Computed values

gaseous GaCl2(OtBu), name: (tert-butoxo)dichlorogallium by ωB97X-D3(BJ) -> shortest Ga–Cl bond length (central atom to ligand) 2.113 Å, maximum centre-to-ligand Ga–Cl distance 2.124 Å, internuclear separation R(Ga–O) 1.754 Å, Cl-Ga-Cl bond angle 117 °, minimum bond angle θ(Cl–Ga–O) 116 °, maximum Cl-Ga-O angle 126 °
gaseous GaCl2(dmp)⁻, doublet, rearranged, anion of: dichloro(3-dimethylaminopropyl)gallium by ωB97X-D3(BJ) -> d_min(Ga–Cl) 2.293 Å, d_min(Ga–C) 2.025 Å, internuclear separation R(Ga–N) 4.155 Å
gaseous GaCl2(dmae)⁻, doublet, rearranged, anion of: dichloro(2-dimethylaminoethoxo)gallium by ωB97X-D3(BJ) -> d_min(Ga–Cl) 2.274 Å, internuclear separation R(Ga–O) 1.852 Å, internuclear separation R(Ga–N) 4.477 Å
gaseous GaCl3(NMe3)⁺, doublet, in loosely held pieces, cation of: trichloro(trimethylamine)gallium by ωB97X-D3(BJ) -> d_min(Ga–Cl) 2.079 Å, internuclear separation R(Ga–N) 4.473 Å